the gas-phase dissociation RhCp2⁺ → RhCp + Cp⁺ was studied in ωB97M-V//ωB97X-D3(BJ) (remark: not checked against measurements), where its dissociation energy at 0 K equals 7.13 eV.
the decomposition step of surface-bound cyclic CH(CH2CH3)CH2CH2CH2CH2CH2 to cyclic C(CH2CH3)CH2CH2CH2CH2CH2 plus adsorbed H on Mo(110) was studied in optB88-vdW//rev-vdW-DF2 (remark: the same calculation in rev-vdW-DF2 missed its lab check), where its reaction barrier measured from the adsorbed reactant equals 1.09 eV and its apparent activation energy relative to the gas-phase reactant equals 0.16 eV.
An aluminum atom occupying a barium lattice site in tetragonal barium titanium oxide (P4mm) was studied in r2SCAN (remark: the perfect host is probably unstable at 0 K), where its closest aluminum–oxygen distance, charge state +1 equals 1.82 Å and its distance of the Al atom from the lattice site, charge +1 equals 1.40 Å.
Within PBEsol on HSE06 geometries, the model's 3 O atoms bonded to three Ga and one Si in the amorphous SiO2 in a stack of amorphous SiO2 on β-Ga2O3(-201) (remark: atoms' shifts narrowly missed their lab check; one small model of the interface; includes this model's interface dipole) is found to have a mean initial-state O 1s binding-energy shift (relative to the mean line inside the β-Ga2O3) of 0.47 eV, a lowest initial-state O 1s binding-energy shift (relative to the mean line inside the β-Ga2O3) of 0.21 eV and a highest initial-state O 1s binding-energy shift (relative to the mean line inside the β-Ga2O3) of 0.76 eV.
The reaction RuCp2 → C10H9Ru* + H* (by C-H scission; RuCp2 = bis(cyclopentadienyl)ruthenium) at a full inhibitor layer of 3-hexyne (bound by hexyne → C6H9* + ½ H2; 2.7 per nm²) on clean Cu(111) (1.48 nm² supercell) was studied in rev-vdW-DF2//r2SCAN+rVV10 (remark: not checked against measurements; an unconfirmed saddle; the inhibitors move aside, over an unknown barrier), where its saddle-point energy relative to the isolated reactants equals 1.59 eV, its activation energy Ea referenced to the adsorbed state equals 2.10 eV and its inhibitor-induced shift in transition-state energy (inhibited minus uninhibited surface, each at its best site) equals 1.13 eV.
Within r2SCAN+rVV10, single Y adatom on a free-standing h-BN monolayer containing a divacancy (adsorbed state, 70-atom supercell of the sheet) is found to have an ε_HOMO relative to E_vac on the atom's side of -3.18 eV and a lowest unoccupied eigenvalue aligned to the electrostatic vacuum potential on the atom's side of -2.56 eV.
Within r2SCAN + dilute-defect thermodynamics, an yttrium vacancy in cubic Al2Y (Fd-3m) (remark: this method missed its lab check on diffusion in compounds) is found to have an apparent defect formation energy at 300 °C, stoichiometric composition of 1.68 eV, an apparent activation energy of defect formation at 300 °C for a 0.2 at.% Al excess of 0.49 eV and an apparent activation energy of defect formation at 300 °C for a 0.2 at.% Y excess of 3.08 eV.
Within LC-ωPBE-D3(BJ)/SMD//B3LYP-D4, the aqueous cleavage of the Ge-H bond of Ge(GeH3)(OH)2-H (a cluster model of germanium) by OH⁻ (3 further explicit waters, etchant at 1 mol/L, an alternative to the lowest path found, associative path) (remark: this method missed its lab check; ωB97M-V's barriers for Ge and SiGe are far above those from measured etch rates) is found to have a maximum Gibbs energy rise from the reactants or any minimum to a later transition state at 25 °C of 110.5 kJ/mol.
the 4H polytype of SiC (P6₃mc) with germanium substituted for 2.78% of its carbon atoms (1.3×10²¹ dopants per cm³) (neutral impurity under periodic boundary conditions, cubic-like (k) site surrounded by 4 Si, site-symmetry group 3m, cell held at the undoped r2SCAN lattice, without spin-orbit coupling) was studied in r2SCAN (remark: not checked against measurements; another form is close in energy, and other methods may prefer it; the valence band edge is ill-defined), where its calculated mean energy of the lowest impurity band in the gap (above the valence band edge) equals 0.17 eV, its calculated bottom of the lowest impurity band in the gap (above the valence band edge) equals -0.08 eV, its calculated top of the lowest impurity band in the gap (above the valence band edge) equals 0.68 eV, its filling of the lowest impurity band in the gap equals 100 %, its share on Ge of the lowest impurity band in the gap equals 26 % and its share on Ge's neighbors of the lowest impurity band in the gap equals 17 %.
the surface dissociation step C2H5* + * → CH3CH* + H* on Al/Co-terminated CoAl(110) was studied in r2SCAN+rVV10//rev-vdW-DF2 (remark: the same calculation in rev-vdW-DF2 missed its lab check; the slab's lower magnetic state isn't used), where its reaction barrier measured from the adsorbed reactant equals 0.31 eV.
Within r2SCAN+rVV10, the reaction Si3H8(g) → SiH(SiH3)2* + H* (dissociative adsorption) at neighbouring atoms of two dimers in one row (bare Ge and bare Ge) on clean Si(001)-(2×1) (2.36 nm² surface cell) (remark: a state with two lone dangling bonds may have a lower, spin-polarized form) is found to have a ΔZPE of reaction (separated reactants → product) of 0.01 eV.
Bis(acetylacetonato)dicarbonylruthenium adsorbed on amorphous SiO2 with 4.1 OH per nm² (1.45 nm² cell) was studied in transition-state theory on ωB97M-V//r2SCAN+rVV10 (remark: not checked against measurements; one patch of a glass that a learned potential made; the slab has a lower form), where its Arrhenius E_des for intact molecular desorption at 250 °C equals 1.30 eV, its decadic logarithm of the molecular desorption rate constant in s⁻¹ at 150 °C equals 5.0, its decadic logarithm of the molecular desorption rate constant in s⁻¹ at 250 °C equals 8.0, its decadic logarithm of the molecular desorption rate constant in s⁻¹ at 350 °C equals 10.0 and its decadic logarithm of the molecular desorption rate constant in s⁻¹ at 450 °C equals 11.4.
Cl–H bond breaking in HCl* to yield Cl* and H* on Si-terminated PtSi(011) (crystal axes b < a < c) was studied in harmonic transition-state theory on rev-vdW-DF2 (remark: this method missed its lab check on barriers), where its log10(kf/s⁻¹) at 200 °C equals 10.7, its log10(kf/s⁻¹) at 300 °C equals 10.9, its log10(kf/s⁻¹) at 400 °C equals 11.0, its log10 of the reverse reaction rate per site in s⁻¹ at unit coverages and 300 °C equals -4.6 and its log10 of the reactive sticking probability at 300 °C equals -1.2.
Within r2SCAN, vacancy-mediated tungsten diffusion in tetragonal iridium(IV) oxide (IrO2) (P4_2/mnm) (on the Ir sublattice, in a pair with one Ir vacancy) (remark: not checked against measurements) is found to have an Eb(solute–vacancy), with Eb > 0 for attraction of 2.08 eV.
Zr5CSb3 (P63/mcm) (r2SCAN structure) was studied in PBEsol + Boltzmann transport with a constant mean free path (remark: the same calculation in r2SCAN missed its lab check), where its 1/(e·abs(mean RH)) at 295 K equals 1.18 ×10²² cm⁻³ and its μH(295 K) per nm of mean free path equals 2.21 cm² V⁻¹ s⁻¹.
Within r2SCAN, the nitrogen-on-oxygen substitutional defect in amorphous indium-gallium-zinc oxide (In:Ga:Zn molar ratio of 2:3:1) (remark: a learned potential made the glass; not checked against measurements, and a related check on crystals missed; a single hole may be bound too weakly) is found to have a standard deviation over sites of the effective correlation energy U of 0.55 eV.
Within r2SCAN-D4//ωB97X-D3(BJ), the gas-phase ion-pair formation e⁻ + BMeI → BI⁻ + CH3⁺ + e⁻ (remark: not checked against measurements) is found to have a thermochemical threshold Eth(0 K) of 12.53 eV.
Within DD-PBE0 on HSE06 geometries, Pd on Si's site next to interstitial H in diamond cubic Si (Fd-3m) (charge 0, spin 1/2, about C1 symmetry, nucleus: Si with 3 Si at 2.33 to 2.37 Å, 1 Pd at 2.41 Å and 1 H at 2.57 Å, with the most spin) is found to have an integrated spin magnetization in the atom's Voronoi volume of 0.216 electrons.
Within optB88-vdW//rev-vdW-DF2, the reaction cyclo[C(CH2CH3)CH2CH2CHCH]* → EtCpH* + H* on Co(0001) (EtCpH: 1-ethylcyclopentadiene) (remark: not checked against measurements) is found to have an energy change of the surface reaction, each species adsorbed on its own of -0.28 eV.
Within r2SCAN, Sn migration by the vacancy mechanism in 4H-SiC (P63mc) (path: the lowest for long-range travel within one plane, on Si's site, paired with a vacancy of Si, charge -2) (remark: a rival form or path lies close; not checked against measurements) is found to have an activation volume for migration (positive when the barrier increases with pressure) of -1.2 Å³.
Rh6 cluster on freestanding monolayer MoS2 with one in 16 top S atoms missing was studied in r2SCAN+rVV10 (remark: this method missed its lab check; reactions weren't searched for, so a lower one may exist), where its energy of the configuration with broken surface bonds relative to the lowest-energy intact one equals -0.58 eV.
oxygen-deficient La-doped rutile TiO2 (2 Ti-site La and 1 O vacancy in 8 f.u.) ((110) film, +2% biaxial misfit strain, most stable of the configurations tested, P1 phase, ideal rutile frame with a ≤ b) was studied in PBEsol (remark: not checked against measurements; the rutile cell is partly reconstructed; for one orientation of the dopants; undoped rutile TiO2 comes out much too soft; includes local shifts around the defects), where its average polar displacement of Ti along a equals 0.032 Å, its mean Ti polar displacement ⟨ub⟩ equals 0.028 Å, its average c-axis polar displacement of titanium atoms equals 0.056 Å and its ionic polarization calculated from formal charges equals 9.1 μC/cm2.
the silicon–niobium neutral-atom pair in isolation (lowest-lying state found, measured from the free-atom dissociation limit) was studied in scalar-relativistic Hartree-Fock (remark: not checked against measurements), where its interaction potential at an internuclear distance of 1.8 Å equals 3.086 eV and its interaction potential at an internuclear distance of 2 Å equals 0.662 eV.
cubic Pt7Cu (Fm-3m) was studied in r2SCAN (remark: not checked against measurements), where its percentage Pt s character of the projected density of states at the Fermi level equals 3 %, its PDOS_Pt-p(EF)/ΣPDOS(EF) equals 1 %, its Pt d-orbital share of the PDOS at EF equals 93 %, its percentage Cu s character of the projected density of states at the Fermi level equals 1 % and its Cu d-orbital share of the PDOS at EF equals 2 %.
wurtzite AlN with Sc on 33.3% of the cation sites ((0001) film at +2% biaxial strain, one quasi-random Al32Sc16N48 cell, lowest unconstrained path found for polarization reversal in 48 formula units) was studied in r2SCAN (remark: not checked against measurements), where its energy barrier for polarization reversal equals 52.6 meV per formula unit.
the gas-phase dissociative ionization e⁻ + Sn(SH)3 → Sn(SH)2⁺ + SH + 2 e⁻ was studied in B2GP-PLYP-D3(BJ)//ωB97X-D3(BJ) (remark: not checked against measurements), where its thermochemical threshold Eth(0 K) equals 10.00 eV.
Within PBEsol, the close-packed ledge of type A, with a fourfold microfacet, on (111)-oriented surfaces of cubic aluminium (Al) (Fm-3m) (unreconstructed monatomic step, vicinal (112) surface, terrace width 6.6 Å, Al atom with coordination number 9 (cutoff 3.41 Å)) is found to have an outward relaxation perpendicular to the vicinal surface relative to the bulk-terminated position of -0.02 Å and an average bond length change relative to bulk of -0.6 %.
the reaction SiI2OH* → SiI2* + OH* on Si-terminated tetragonal WSi2(112) was studied in harmonic transition-state theory on rev-vdW-DF2 (remark: this method missed its lab check on barriers; a pose with a barely broken bond is lower; no saddle, as the path falls straight to the products), where its log10 of the reverse reaction rate per site in s⁻¹ at unit coverages and 300 °C equals 10.0.
PbHfO3 crystallizing in the ilmenite structure type (at equilibrium lattice parameters) was studied in PBEsol (remark: not checked against measurements; the ilmenite-type cell's phonons weren't tested), where its energy difference ΔE relative to the perovskite structure equals 242.9 meV per formula unit.
An indium vacancy in monoclinic indium gallium zinc oxide (InGaZnO4) (P2/m) (Ga and Zn ordered in rows, charge 0, spin 1/2, on the In site with 6 O at a mean 2.19 Å, about C1 symmetry, nucleus: O with 1 O at 1.31 Å and 1 In at 2.41 Å, part of the defect and with the most spin) was studied in HSE06 (remark: the state is in doubt; the sign means little, as η is near 1), where its ¹⁷O quadrupolar coupling constant CQ equals -14.0 MHz and its ηQ equals 0.97.
Within r2SCAN-D4/SMD//B3LYP-D4, the conversion of H2O and Si(OH)(OSiH3)2(NHSiH3) to SiH3(OH) and Si(OH)2(OSiH3)(NHSiH3) in an aqueous medium (undissociated species, c = 1 mol/L, pure H2O as implicit solvent only) (remark: checked against only a few measurements) is found to have a ΔrG(25 °C) of 3.1 kJ/mol.
polar orthorhombic (Pca21) ZrO2 with Ce on 12.5% of the cation sites ((001) film, in-plane biaxial strain +2%, a single quasi-random Zr28Ce4O64 configuration) was studied in r2SCAN+rVV10 (remark: not checked against measurements), where its mean static dielectric constant at fixed strain equals 30.6, its εzz^S (static, z along the film normal) equals 33.6, its mean electronic dielectric constant equals 5.31, its static k value along the long a-axis at fixed strain equals 24.5, its εb at fixed strain (static) equals 33.7 and its static dielectric constant along the polar c axis at fixed strain equals 33.6.